Computed values

| formula | space group | system | method | remark | N(E) within ~0.2 eV of E_F [states/eV per atom] |
|---|---|---|---|---|---|
| tetragonal WSi2 | I4/mmm | (001) surface, 7.8 Å film | PBE | - | 0.604 |
| ordered W0.8Mo0.2(0001) surface | R-3m, rhombohedral | slab thickness = 13.7 Å | PBE | - | 0.569 |
| orthorhombic PtSi(001) surface | Pnma, orthorhombic | slab thickness = 11.9 Å | PBEsol | - | 0.318 |
| MnP-type NiSi(001) surface | - | slab thickness = 5.6 Å | PBEsol | - | 0.652 |
| W2Ni3Si Laves phase(10-10) surface | - | slab thickness = 4.1 Å | PBE | - | 1.298 |
| Ta(001) surface | Im-3m, cubic | slab thickness = 11.5 Å | LDA (VWN) | - | 1.087 |
| CaPd2Ge2(100) surface | I4/mmm, tetragonal | slab thickness = 8.7 Å | r²SCAN | - | 0.527 |
| NbB | - | (001) film, about 8 Å thick, with Ta for the outermost Nb | PBE | - | 0.281 |
| Al2Ti(111) surface | Fm-3m, cubic | slab thickness = 14.2 Å | PBE | doubtful: the cells may differ in a second way, such as a distortion that only some of them made, so their differences needn't come from the stated change | 1.182 |
| ordered W0.5Mo0.5(010) surface | Cmmm, orthorhombic | slab thickness = 11.1 Å | PBEsol | - | 0.729 |
| Y2Re2AlSb | Amm2, orthorhombic | - | r²SCAN | - | 0.628 |
| WMo2C3(010) surface | Cm, monoclinic | slab thickness = 4.3 Å | r²SCAN | - | 0.628 |
| PdAl2(311) surface | Fm-3m, cubic | slab thickness = 8.9 Å | PBEsol | - | 0.485 |
| WPtNi | Imm2 | (100) surface, 6.8 Å film | PBEsol | - | 0.855 |
| Ag2CuSn | P2_1/m, monoclinic | - | PW91 | - | 0.247 |
| CaAg(001) surface | Cmcm, orthorhombic | slab thickness = 9.1 Å | r²SCAN | - | 0.553 |